DFT results

Q: What does binary-encounter-Bethe (BEB) theory on Hartree-Fock orbitals with an ωB97M-V threshold give for gaseous MnH(CO)5 (name: pentacarbonylhydridomanganese) (remark: not checked against measurements; its ionization threshold is unsure; Hartree-Fock's electronic state may differ from DFT's)?
A: The total electron-impact ionization cross section at 10 eV is 0.242 Å², the total electron-impact ionization cross section at 12 eV is 0.685 Å², the total electron-impact ionization cross section at 15 eV is 1.49 Å², the total electron-impact ionization cross section at 20 eV is 3.37 Å², the total electron-impact ionization cross section at 30 eV is 8.34 Å² and the total electron-impact ionization cross section at 50 eV is 13.5 Å².

Q: What does r2SCAN+rVV10 give for tetragonal (P42/nmc) Hf0.5Zr0.5O2:Sc with Sc at a cation-site fraction of 12.5% and compensating V_O at an O-site fraction of 3.12% (ε_xx = ε_yy = 0% referred to the polar phase's (111) plane, this phase's own lowest-energy orientation, one SQS realization, Hf14Zr14Sc4O62)?
A: The effective coordination number of Sc is 6.3, the mean bond length of Sc is 2.147 Å, the effective coordination number of Hf is 6.8, the mean bond length of Hf is 2.144 Å, the effective coordination number of Zr is 6.7 and the mean bond length of Zr is 2.156 Å.

Task: estimate the detailed balance with unit sticking on rev-vdW-DF2 result for TiF3 adsorbed on Al-terminated γ-TiAl(110) (remark: this method missed its lab check on binding energies).
Answer: log10 of the desorption rate constant in s⁻¹ (200 °C) -9.5, log10 of the desorption rate constant in s⁻¹ (300 °C) -4.7 and log10 of the desorption rate constant in s⁻¹ (400 °C) -1.4

Q: What does transition-state theory on PBE0-D3(BJ) with Lindemann falloff give for the gas-phase reaction AlH2(CH3) → AlH + CH4 (remark: the same calculation in ωB97M-V missed its lab check on main-group rates)?
A: The log10 of the rate constant in s⁻¹ (300 °C, in 100 Pa of N2) is -13.6.